First-principles data

We ran HSE on the complex formed by a Sn atom occupying a Ga lattice site and a Zn atom occupying a Ga lattice site in beta-Ga2O3 (charge +1, spin 1/2, on the Ga site with 4 O at a mean 1.84 Å and the Ga site with 6 O at a mean 2.00 Å, about Cs symmetry, nucleus: Ga with 6 O at 1.88 to 2.10 Å, 4.36 Å from the atom with the most spin, mean of 2 alike) (remark: the isotropic part lacks core polarization) and found that its smallest-magnitude principal value of the ⁶⁹Ga hyperfine tensor is -3.02 MHz, its ⁶⁹Ga A-tensor eigenvalue of intermediate magnitude is -3.76 MHz and its ⁶⁹Ga principal hyperfine coupling constant (largest in magnitude) is -3.97 MHz.
We ran RPBE on rescaled r2SCAN geometries on a freestanding [100]-oriented nanowire, 0.78 nm in diameter, of TiSi2 (Cmcm) (12 atoms per unit cell, composition Ti4Si8, T = 300 K, transport along the wire axis) (remark: not checked against measurements) and found that its ballistic conductance G with a rigid -0.2 eV shift of the Fermi level is 2.43 G₀, its ballistic conductance G with a rigid -0.1 eV shift of the Fermi level is 2.94 G₀, its ballistic conductance G with a rigid +0.1 eV shift of the Fermi level is 3.14 G₀ and its ballistic conductance G with a rigid +0.2 eV shift of the Fermi level is 3.62 G₀.
When a Ga atom (bonded to 4 O at 1.79 to 1.86 Å) in amorphous gallium-zinc oxide (5:1 Ga:Zn) (sample 7, generated by quenching, no defect introduced) is calculated with LAK on r2SCAN geometries (remark: such values missed their lab check; a learned potential made the glass), the ⁷¹Ga quadrupole coupling C_Q (eQV_zz/h) is -15.0 MHz.
When Ca on Al's site next to Zn on Al's site in wurtzite AlN (P63mc) (charge 0, spin 1, about C1 symmetry, nucleus: Al with 4 N at 1.86 to 1.90 Å, 1.9 Å from the atom with the most spin, the lower in isotropic coupling's size of 2 such) is calculated with r2SCAN on HSE06 geometries, the ²⁷Al nuclear quadrupole coupling constant (NQCC) is 5.48 MHz and the net spin within the atom's Voronoi cell is -0.005 electrons.